Calculated properties

harmonic transition-state theory on optB88-vdW//rev-vdW-DF2 predicts that the surface reaction CH3CHCHNCH3* → CH3CCHNCH3* + H* over θ-CuAl2(101) (Al/Cu termination) (remark: the same calculation in rev-vdW-DF2 missed its lab check on barriers) has a log10 of the forward rate constant in s⁻¹ (200 °C) of 3.6, a log10 of the forward rate constant in s⁻¹ (300 °C) of 5.2 and a log10 of the forward rate constant in s⁻¹ (400 °C) of 6.4.

harmonic transition-state theory on optB88-vdW//rev-vdW-DF2 predicts that Si3H8* → SiH3SiHSiH3* + H* on the Ni-terminated (100) surface of δ-Ni2Si (b < a < c setting) with 2.9 CH2CHCH2/nm² preadsorbed (in-plane cell area 1.05 nm²) (remark: the same calculation in rev-vdW-DF2 missed its lab check on clean surfaces' barriers; the layer rearranges into a higher form than its reference, and a lower one may exist; an adsorbate has partly split; it may split as it lands) has a log10 of the forward rate constant in s⁻¹ (200 °C) of 10.8, a log10 of the forward rate constant in s⁻¹ (300 °C) of 11.3 and a log10 of the forward rate constant in s⁻¹ (400 °C) of 11.6.

harmonic transition-state theory on optB88-vdW//rev-vdW-DF2 gives the reaction HfH(cyclo[CCHCHCHCH])* → Hf(cyclo[CCHCHCHCH])* + H* on Hf/N-terminated HfN(100) (remark: the same calculation in rev-vdW-DF2 missed its lab check on barriers) a log10 of the forward rate constant in s⁻¹ (200 °C) of -0.2, a log10 of the forward rate constant in s⁻¹ (300 °C) of 2.2, a log10 of the forward rate constant in s⁻¹ (400 °C) of 3.9 and a log10 of the backward rate constant in s⁻¹ (300 °C, per site at unit coverages) of 9.7.

harmonic transition-state theory on r2SCAN+rVV10//rev-vdW-DF2 gives the reaction Ru(C6H6)(chd)* → Ru(cyclo[CCHCHCHCHCH])(chd)* + H* on Ru(10-15) precovered with 11.8 H per nm² (1.69 nm² cell, chd: 1,3-cyclohexadiene) (remark: the same calculation in rev-vdW-DF2 missed its lab check on clean surfaces' barriers; an adsorbate's ring lies on the surface, and has nearly left its metal; may be too fast, as any rise to the separated fragments isn't counted) a log10 of the forward rate constant in s⁻¹ (200 °C) of 5.3, a log10 of the forward rate constant in s⁻¹ (300 °C) of 6.7 and a log10 of the forward rate constant in s⁻¹ (400 °C) of 7.7.

harmonic transition-state theory on RPBE//rev-vdW-DF2 predicts that the reaction Ti(CH3)Cl3* + H* → Ti(CH3)Cl2* + HCl* on Si/Ti-terminated C54-TiSi2(131) (axes a < b < c) (remark: the path's real top is probably higher; probably too high; only an estimate, as no saddle converged; a reactant or product has no intact minimum) has a log10 of the forward rate constant in s⁻¹ (200 °C, per site at unit coverages) of -8.2, a log10 of the forward rate constant in s⁻¹ (300 °C, per site at unit coverages) of -4.1 and a log10 of the forward rate constant in s⁻¹ (400 °C, per site at unit coverages) of -1.3.

harmonic transition-state theory on rev-vdW-DF2 predicts that *COOH → *CO2 + *H over Ir(100) (remark: this method missed its lab check on barriers) has a log10 of the forward rate constant in s⁻¹ (200 °C) of 3.5, a log10 of the forward rate constant in s⁻¹ (300 °C) of 5.1, a log10 of the forward rate constant in s⁻¹ (400 °C) of 6.3 and a log10 of the backward rate constant in s⁻¹ (300 °C, per site at unit coverages) of 6.3.

harmonic transition-state theory on r2SCAN+rVV10//rev-vdW-DF2 predicts that splitting of chemisorbed HCO into adsorbed CH and an oxygen adatom on Al-terminated Ni2Al3(10-11) (remark: the same calculation in rev-vdW-DF2 missed its lab check on barriers) has a log10 of the forward rate constant in s⁻¹ (200 °C) of 5.7, a log10 of the forward rate constant in s⁻¹ (300 °C) of 7.1, a log10 of the forward rate constant in s⁻¹ (400 °C) of 8.1 and a log10 of the backward rate constant in s⁻¹ (300 °C, per site at unit coverages) of -12.8.

harmonic transition-state theory on r2SCAN+rVV10//rev-vdW-DF2 gives the elementary step Rh(acac)(CO)2* → Rh(CH3C(O)CHC(CH2)O)(CO)2* + H* on Si-precovered Rh(211) (4.5 Si/nm²) (1.78 nm² cell, acac: acetylacetonate) (remark: the same calculation in rev-vdW-DF2 missed its lab check on clean surfaces' barriers; the slab's lower magnetic state isn't used; may be too fast, as any rise to the separated fragments isn't counted) a log10 of the forward rate constant in s⁻¹ (200 °C) of 7.3, a log10 of the forward rate constant in s⁻¹ (300 °C) of 8.2, a log10 of the forward rate constant in s⁻¹ (400 °C) of 8.9 and a log10 of the reaction probability per collision from the gas (300 °C) of 0.0.

harmonic transition-state theory on rev-vdW-DF2 predicts that HCHO* → CH2* + O* on Mo(110) already carrying 6.2 × 10¹⁴ I adatoms/cm² (in-plane cell area 1.12 nm²) (remark: this method missed its lab check on clean surfaces' barriers) has a log10 of the forward rate constant in s⁻¹ (200 °C) of 10.1, a log10 of the forward rate constant in s⁻¹ (300 °C) of 10.7, a log10 of the forward rate constant in s⁻¹ (400 °C) of 11.1 and a log10 of the backward rate constant in s⁻¹ (300 °C, per site at unit coverages) of -5.8.

harmonic transition-state theory on optB88-vdW//rev-vdW-DF2 predicts that the SiH3CH3* → SiH2CH3* + H* step on Si-terminated NiSi2(111) at a CO precoverage of 7.8 nm⁻² (in-plane cell area 1.15 nm²) (remark: the same calculation in rev-vdW-DF2 missed its lab check on clean surfaces' barriers; an adsorbed state may be short-lived; the layer has a lower arrangement that the search missed; the surface itself rearranges; the layer is metastable) has a log10 of the forward rate constant in s⁻¹ (200 °C) of 6.1, a log10 of the forward rate constant in s⁻¹ (300 °C) of 7.0 and a log10 of the forward rate constant in s⁻¹ (400 °C) of 7.6.

harmonic transition-state theory on RPBE//rev-vdW-DF2 gives the reaction SiBrCH3* → CH3* + SiBr* on Si-terminated Mo5Si3(110) a log10 of the forward rate constant in s⁻¹ (200 °C) of -4.3, a log10 of the forward rate constant in s⁻¹ (300 °C) of -1.3, a log10 of the forward rate constant in s⁻¹ (400 °C) of 0.8 and a log10 of the backward rate constant in s⁻¹ (300 °C, per site at unit coverages) of 2.5.

harmonic transition-state theory on optB88-vdW//rev-vdW-DF2 gives the elementary step SiBrCH3* → SiCH3* + Br* on the Si-terminated ZrSi2(021) surface, axes c < a < b (remark: the same calculation in rev-vdW-DF2 missed its lab check on barriers) a log10 of the forward rate constant in s⁻¹ (200 °C) of 10.3, a log10 of the forward rate constant in s⁻¹ (300 °C) of 10.7, a log10 of the forward rate constant in s⁻¹ (400 °C) of 11.0 and a log10 of the backward rate constant in s⁻¹ (300 °C, per site at unit coverages) of 4.1.

harmonic transition-state theory on r2SCAN+rVV10//rev-vdW-DF2 gives the reaction CHCCHCHCHC* → CHCHCHC* + CHC* on Ni/Si-terminated NiSi(010) (axes b < a < c) (remark: the same calculation in rev-vdW-DF2 missed its lab check on barriers; the surface itself rearranges; a much lower path may exist) a log10 of the forward rate constant in s⁻¹ (200 °C) of -9.3, a log10 of the forward rate constant in s⁻¹ (300 °C) of -5.3, a log10 of the forward rate constant in s⁻¹ (400 °C) of -2.5 and a log10 of the backward rate constant in s⁻¹ (300 °C, per site at unit coverages) of -1.2.

harmonic transition-state theory on rev-vdW-DF2 predicts that the reaction Ni(tmeda)Cl2* → NiCl2* + tmeda* on Al/Ni-terminated NiAl(110) precovered with 6.1 Cl per nm² (1.64 nm² cell, tmeda: tetramethylethylenediamine) (remark: this method missed its lab check on clean surfaces' barriers; the barrier may be too high, as the path starts above the reactants' lowest state; the search may have missed a lower arrangement of the layer; the path may rise further; only an estimate, as no saddle converged; may be too fast, as any rise to the separated fragments isn't counted) has a log10 of the forward rate constant in s⁻¹ (200 °C) of 4.9, a log10 of the forward rate constant in s⁻¹ (300 °C) of 6.2 and a log10 of the forward rate constant in s⁻¹ (400 °C) of 7.2.

harmonic transition-state theory on r2SCAN+rVV10//rev-vdW-DF2 gives the reaction Mo(C6H6)2* → Mo(cyclo[CCHCHCHCHCH])(C6H6)* + H* on Mo/N-terminated β-Mo2N(001) (remark: the same calculation in rev-vdW-DF2 missed its lab check on barriers; an adsorbed state has a lower form, perhaps behind a barrier) a log10 of the forward rate constant in s⁻¹ (200 °C) of 11.1, a log10 of the forward rate constant in s⁻¹ (300 °C) of 11.5 and a log10 of the forward rate constant in s⁻¹ (400 °C) of 11.7.

harmonic transition-state theory on rev-vdW-DF2 predicts that the reaction Al(CH3)* → Al* + CH3* on Al-terminated D023-ZrAl3(110) (remark: this method missed its lab check on barriers) has a log10 of the forward rate constant in s⁻¹ (200 °C) of 3.8, a log10 of the forward rate constant in s⁻¹ (300 °C) of 5.2, a log10 of the forward rate constant in s⁻¹ (400 °C) of 6.2 and a log10 of the backward rate constant in s⁻¹ (300 °C, per site at unit coverages) of 6.4.

harmonic transition-state theory on optB88-vdW//rev-vdW-DF2 predicts that the reaction Co(Me-amd)2* → Co(CH3NC(CH3)NCH2)(Me-amd)* + H* on Co/Si-terminated CoSi(100) precovered with 3.8 I per nm² (1.56 nm² cell, Me-amd: N,N'-dimethylacetamidinate) (remark: the same calculation in rev-vdW-DF2 missed its lab check on clean surfaces' barriers; the barrier may be far too high, as the path may not begin at the reactant's lowest pose; the search may have missed a lower arrangement of the layer; may be too fast, as any rise to the separated fragments isn't counted) has a log10 of the forward rate constant in s⁻¹ (200 °C) of -8.3, a log10 of the forward rate constant in s⁻¹ (300 °C) of -4.4 and a log10 of the forward rate constant in s⁻¹ (400 °C) of -1.7.

harmonic transition-state theory on rev-vdW-DF2 predicts that the reaction Sc(cyclo[C(CH2)CHCHCHCH])* → Sc* + cyclo[C(CH2)CHCHCHCH]* on Sc/Si-terminated ScSi(010) (axes c < a < b) (remark: this method missed its lab check on barriers) has a log10 of the forward rate constant in s⁻¹ (200 °C) of -3.5, a log10 of the forward rate constant in s⁻¹ (300 °C) of -0.7, a log10 of the forward rate constant in s⁻¹ (400 °C) of 1.3 and a log10 of the backward rate constant in s⁻¹ (300 °C, per site at unit coverages) of 8.1.

harmonic transition-state theory on r2SCAN+rVV10//rev-vdW-DF2 gives the reaction CF3* → CF2* + F* on Pt(111) (remark: the same calculation in rev-vdW-DF2 missed its lab check on barriers) a log10 of the forward rate constant in s⁻¹ (200 °C) of 4.5, a log10 of the forward rate constant in s⁻¹ (300 °C) of 6.0, a log10 of the forward rate constant in s⁻¹ (400 °C) of 7.0 and a log10 of the backward rate constant in s⁻¹ (300 °C, per site at unit coverages) of 10.9.

harmonic transition-state theory on rev-vdW-DF2 predicts that the reaction of adsorbed H2O with adsorbed bromine to form adsorbed HBr and adsorbed OH on Mo/Si-terminated tetragonal MoSi2(110) (remark: this method missed its lab check on barriers) has a log10 of the forward rate constant in s⁻¹ (200 °C, per site at unit coverages) of 3.7, a log10 of the forward rate constant in s⁻¹ (300 °C, per site at unit coverages) of 5.1, a log10 of the forward rate constant in s⁻¹ (400 °C, per site at unit coverages) of 6.1 and a log10 of the backward rate constant in s⁻¹ (300 °C, per site at unit coverages) of 12.7.

harmonic transition-state theory on r2SCAN+rVV10//rev-vdW-DF2 gives the reaction Co(tmeda)Cl2* + Al* → Co(tmeda)Cl* + AlCl* on Co(0001) (tmeda: tetramethylethylenediamine) (remark: the same calculation in rev-vdW-DF2 missed its lab check on barriers; a bond is so stretched that an adsorbate may be little more than its pieces; only an estimate, as no saddle converged) a log10 of the forward rate constant in s⁻¹ (200 °C, per site at unit coverages) of 11.0, a log10 of the forward rate constant in s⁻¹ (300 °C, per site at unit coverages) of 11.4 and a log10 of the forward rate constant in s⁻¹ (400 °C, per site at unit coverages) of 11.7.

harmonic transition-state theory on rev-vdW-DF2 gives SiHF3(a) → SiF3(a) + H(a) on CoSi2(110)-Co/Si (remark: this method missed its lab check on barriers; it probably has a faster way to split) a log10 of the forward rate constant in s⁻¹ (200 °C) of 6.7, a log10 of the forward rate constant in s⁻¹ (300 °C) of 7.6, a log10 of the forward rate constant in s⁻¹ (400 °C) of 8.2, a log10 of the backward rate constant in s⁻¹ (300 °C, per site at unit coverages) of 1.9 and a log10 of the reaction probability per collision from the gas (300 °C) of -5.9.

harmonic transition-state theory on r2SCAN+rVV10//rev-vdW-DF2 gives the reaction Ti(N(CH3)2)2Cl2* → Ti(CH3NCH2)(N(CH3)2)Cl2* + H* on Al-terminated γ-TiAl(110) precovered with 3.7 N(CH3)2 per nm² (in-plane cell area 1.37 nm²) (remark: the same calculation in rev-vdW-DF2 missed its lab check on clean surfaces' barriers; the energy of spin polarization is rev-vdW-DF2's; the program warned about an electronic state; no saddle was found on the path; the slab's lower magnetic state isn't used; may be too fast, as any rise to the separated fragments isn't counted) a log10 of the forward rate constant in s⁻¹ (200 °C) of -4.9, a log10 of the forward rate constant in s⁻¹ (300 °C) of -1.6, a log10 of the forward rate constant in s⁻¹ (400 °C) of 0.8 and a log10 of the reaction probability per collision from the gas (300 °C, if the layer doesn't block it) of -14.2.

harmonic transition-state theory on RPBE//rev-vdW-DF2 gives the reaction cyclo[CH2CHCHCHCHCHCHCH]* → cyclo[CHCHCHCHCHCHCHCH]* + H* on Al/Cu-terminated η2-CuAl(001) (axes b < c < a) a log10 of the forward rate constant in s⁻¹ (200 °C) of 6.2, a log10 of the forward rate constant in s⁻¹ (300 °C) of 7.6, a log10 of the forward rate constant in s⁻¹ (400 °C) of 8.5 and a log10 of the backward rate constant in s⁻¹ (300 °C, per site at unit coverages) of 4.6.